[r2SCAN shifted to the HSE06 gap] Ca1 H6 K1 La1 [No. 174]: direct-transition absorption onset at α = 1 × 10⁴ cm⁻¹ = 4.35 eV, calculated absorption onset relative to the band gap = 0.26 eV, direct-transition absorption onset at α = 10 × 10⁴ cm⁻¹ = 4.38 eV, direct optical absorption coefficient α at λ = 589 nm = 0.00 per μm, theoretical maximum power conversion efficiency of a 0.5 μm thick solar cell from direct absorption = 0.0 %
[DFT-r2SCAN] CaSnO3 (calcium metastannate) [No. 63]: electron effective mass m* = 0.36 m_e